DFT results

compound  space group  system  theory  remark  a_iso(⁹¹Zr) [MHz]
baddeleyite (ZrO2)  -  N–Si complex (N_O–Si_Zr), charge +2, spin 1/2, on the O site with 3 Zr at a mean 2.09 Å, about C1 symmetry, nucleus: Zr with 7 O at 2.04 to 2.33 Å, 4.4 Å from the atom with the most spin  DFT-HSE06  the isotropic part is numerically unsure by about 3 MHz; the isotropic part lacks core polarization  -3.87
ZrHfO4  Pc  Sc–H complex (Sc_Hf–H_i), polar orthorhombic phase, Hf and Zr in alternate (001) planes, charge -1, spin 1/2, about C1 symmetry, nucleus: Zr with 7 O at 2.04 to 2.29 Å, 3.55 Å from the atom with the most spin  DFT-HSE06  hardly checked against measurements for such a metal; this charge is never the stable one; much of the isotropic part may be the PAW potential's error; the isotropic part is numerically unsure by about 3 MHz; the orbital term is left out, and may be large; the isotropic part lacks core polarization  -10.5